Computed values

orthorhombic PdSb2 in No. 58 (+2.4% uniaxial deformation along [010]) was studied in DFT-r2SCAN, where its lattice parameter a equals 5.278 angstrom, its b lattice parameter equals 6.739 angstrom, its unit-cell edge length c equals 4.079 angstrom, its density equals 8.011 g/cm3, its average nearest-neighbour interatomic distance equals 2.693 angstrom and its shortest Sb nearest-neighbour distance equals 2.693 angstrom. In the lab, unstrained PdSb2 (pyrite, Pa-3) shows a density of 8.625 g/cm³ (298 K).
orthorhombic CsO in No. 64 (+1.5% uniaxial deformation along [010]) was studied in DFT-HSE06, where its calculated bandgap energy equals 3.26 eV.
Sr2PBr in I41/amd was studied in DFT-PBEsol, where its volume equals 30.3 A^3/atom.
Within PET-OMAD-S (machine-learned potential), orthorhombic AuAsS in No. 62 (remark: without LO-TO splitting) is found to have a highest phonon wavenumber at q = 0 (without LO–TO splitting) of 347 cm-1.
Within DFT-r2SCAN, YScNi2Al4 in Amm2 is found to have a volume of 16.7 A^3/atom.
Within optPBE-vdW, hexagonal CaAuAs in No. 187 (remark: without LO-TO splitting) is found to have a highest phonon wavenumber at q = 0 (without LO–TO splitting) of 172 cm-1.
rhombohedral ordered Sn0.4Si0.2Ge0.4 in No. 160 was studied in PET-OMat-S (machine-learned potential), where its formation energy per atom equals 0.08 eV atom⁻¹.
tetragonal Li2BaTiO4 in No. 121 was studied in DFT (LDA), where its calculated lowest direct band-gap energy E_dir equals 4.636 eV.
2H-VTe2 in P63/mmc (on the lattice of MoTe2) was studied in r2SCAN+rVV10, where its average nearest-neighbour interatomic distance equals 2.693 angstrom and its avg. NN distance at the V site (6 neighbors) equals 2.693 angstrom.
tetragonal SrCuGe3 in No. 107 was studied in DFT-PBEsol, where its ρ × λ parallel to the c axis equals 64.04 10⁻¹⁶ Ω m².
rhombohedral Ga3ScO6 in No. 148 was studied in GFN1-xTB (tight binding), where its volume equals 10.3 A^3/atom.
Within DFT-r2SCAN, triclinic Ir4Bi3SbP4 in No. 1 is found to have a CBM effective mass of 0.31 mₑ.
Within DFT-PBEsol, trigonal RbAlBiH in No. 156 is found to have a calculated bandgap energy of 0.64 eV.
Within PET-OMat-S (machine-learned potential), orthorhombic KCuSe in No. 63 (remark: without LO-TO splitting) is found to have a highest phonon wavenumber at q = 0 (without LO–TO splitting) of 306 cm-1.
Within DFT-r2SCAN, tetragonal LiMg2AlO4 in No. 121 is found to have a density of 2.756 g/cm3, an average nearest-neighbour interatomic distance of 1.854 angstrom, a lattice parameter a of 4.523 angstrom, a unit-cell edge length c of 8.630 angstrom and an avg. NN distance at the Mg site (4 neighbors) of 1.963 angstrom.
Within DFT-PBEsol, Sr2Pt2GaGe in P4mm is found to have a single-crystal elastic constant C33 of 62.54 GPa, a single-crystal elastic constant C44 of 24.01 GPa, a Poisson's ratio from the Hill-averaged bulk and shear moduli of 0.322, a polycrystalline longitudinal sound velocity of 2.888 km/s, a transverse sound velocity vt of the polycrystalline aggregate of 1.480 km/s and a θD from elastic constants of 172.5 K.
Within TM, tetragonal In3NSb2 in No. 119 is found to have a DOS within ~0.2 eV of EF of 0.271 states/eV per atom.
tetragonal LiZnNO4 in No. 82 was studied in SevenNet-l3i5+D3(BJ) (machine-learned potential), where its formation energy per atom equals -0.90 eV atom⁻¹.
Hg2GeSnBi4 in I-4 was studied in DFT-PBEsol, where its DOS within ~0.2 eV of EF equals 0.197 states/eV per atom.
Within DFT (LDA), tetragonal LaScSe2 in No. 123 is found to have a volume of 23.6 A^3/atom.
Within DFT-HSE06, trigonal PtPdNi2Si2 in No. 156 is found to have a DOS within ~0.2 eV of EF of 0.279 states/eV per atom.
Within DFT (LDA), Zn3S2Se in P3m1 (+3% biaxial strain in the (0001) plane) is found to have a volume of 20.2 A^3/atom.
Within DFT-PBEsol, tetragonal ordered Cs0.5Rb0.5MgP in No. 99 is found to have a single-crystal elastic constant C13 of 13.69 GPa, a single-crystal elastic constant C33 of 26.14 GPa, a single-crystal elastic constant C44 of 12.62 GPa, a Poisson's ratio from the Hill-averaged bulk and shear moduli of 0.202, a polycrystalline longitudinal sound velocity of 3.793 km/s and a transverse sound velocity vt of the polycrystalline aggregate of 2.318 km/s.
Within HISS, tetragonal MgPt2Al in No. 123 (remark: without LO-TO splitting) is found to have a highest phonon wavenumber at q = 0 (without LO–TO splitting) of 375 cm-1.